Calculated properties

## Y2HfAs3 (I4/mmm)
DFT-r2SCAN results
states at the Fermi level per eV per atom of its element (Y 4d): 0.29
states at the Fermi level per eV per atom of its element (Hf 5d): 0.61
states at the Fermi level per eV per atom of its element (As 4s): 0.004
states at the Fermi level per eV per atom of its element (As 4p): 0.086